crystal; method; remark; result
Sb0.23Te0.77 glass; r2SCAN with HSE06's shift; "a learned potential made the glass; this method failed a lab check: Tauc gap, between like materials"; calculated Tauc gap 0.393 eV
Si0.35B0.28Ca0.22Al0.15O1.57 glass; r2SCAN with HSE06's shift; a learned potential made the glass; "calculated Tauc gap 6.931 eV; refractive index at 633 nm 1.551"
amorphous Ta84W16 oxide; r2SCAN with HSE06's shift; a learned potential made the glass; "calculated Tauc gap 4.229 eV; refractive index at 633 nm 2.063"
As0.38S0.62 glass; r2SCAN with HSE06's shift; "a learned potential made the glass; this method failed a lab check: Tauc gap, between like materials"; calculated Tauc gap 2.167 eV
amorphous Si59Sr23Ca18 oxide; r2SCAN with HSE06's shift; a learned potential made the glass; "calculated Tauc gap 6.236 eV; refractive index at 633 nm 1.607"
B0.51Ca0.49O1.25 glass; r2SCAN with HSE06's shift; a learned potential made the glass; "calculated Tauc gap 6.641 eV; refractive index at 633 nm 1.670"
amorphous Al72Ti15Te13 oxide; r2SCAN with HSE06's shift; a learned potential made the glass; "calculated Tauc gap 4.311 eV; refractive index at 633 nm 1.867"
Zr0.58Al0.42O1.79 glass; r2SCAN with HSE06's shift; a learned potential made the glass; "calculated Tauc gap 5.331 eV; refractive index at 633 nm 2.020"
Si0.6B0.4O1.8 glass; r2SCAN with HSE06's shift; a learned potential made the glass; "calculated Tauc gap 8.311 eV; refractive index at 633 nm 1.466"
Ti0.51Zr0.49O2 glass; r2SCAN with HSE06's shift; a learned potential made the glass; "calculated Tauc gap 4.138 eV; refractive index at 633 nm 2.315"
Zr0.45Ta0.37Ti0.18O2.19 glass; r2SCAN with HSE06's shift; a learned potential made the glass; "calculated Tauc gap 4.580 eV; refractive index at 633 nm 2.174"
Si0.79Al0.11Mg0.1O1.84 glass; r2SCAN with HSE06's shift; a learned potential made the glass; "calculated Tauc gap 6.949 eV; refractive index at 633 nm 1.502"
Ge0.54Ti0.46O2 glass; r2SCAN with HSE06's shift; a learned potential made the glass; "calculated Tauc gap 4.299 eV; refractive index at 633 nm 1.941"
amorphous Sb29As18Te53; r2SCAN with HSE06's shift; "a learned potential made the glass; this method failed a lab check: Tauc gap, between like materials"; calculated Tauc gap 0.534 eV
amorphous Hf74Zr18La8 oxynitride with 37% N; r2SCAN with HSE06's shift; a learned potential made the glass; "calculated Tauc gap 3.403 eV; refractive index at 633 nm 2.391"
amorphous 71.3SnO2·6.4Ga2O3·11.7WO3·10.6ZnO; r2SCAN with HSE06's shift; a learned potential made the glass; "calculated Tauc gap 2.822 eV; refractive index at 633 nm 2.080"
Sn0.49Al0.26Si0.16Zn0.09O1.78 glass; r2SCAN with HSE06's shift; a learned potential made the glass; "calculated Tauc gap 3.190 eV; refractive index at 633 nm 1.870"
amorphous Al65Si35 oxynitride with 7% N; r2SCAN with HSE06's shift; a learned potential made the glass; "calculated Tauc gap 5.867 eV; refractive index at 633 nm 1.637"
Ge0.3Te0.43Se0.27 glass; r2SCAN with HSE06's shift; "a learned potential made the glass; this method failed a lab check: Tauc gap, between like materials"; calculated Tauc gap 0.788 eV
Ge-Se-Te glass (30 at.% Se and 20 at.% Te, balance Ge); r2SCAN with HSE06's shift; "a learned potential made the glass; this method failed a lab check: Tauc gap, between like materials"; calculated Tauc gap 0.646 eV
Ta0.55Hf0.45O2.27 glass; r2SCAN with HSE06's shift; a learned potential made the glass; "calculated Tauc gap 4.853 eV; refractive index at 633 nm 2.087"
La0.31Ti0.3Ta0.28W0.11O2.1 glass; r2SCAN with HSE06's shift; a learned potential made the glass; "calculated Tauc gap 4.464 eV; refractive index at 633 nm 2.155"
As0.14Sb0.36Se0.5 glass; r2SCAN with HSE06's shift; "a learned potential made the glass; this method failed a lab check: Tauc gap, between like materials"; calculated Tauc gap 1.196 eV
Zr0.55Nb0.25Al0.2O2.02 glass; r2SCAN with HSE06's shift; a learned potential made the glass; "calculated Tauc gap 4.436 eV; refractive index at 633 nm 2.137"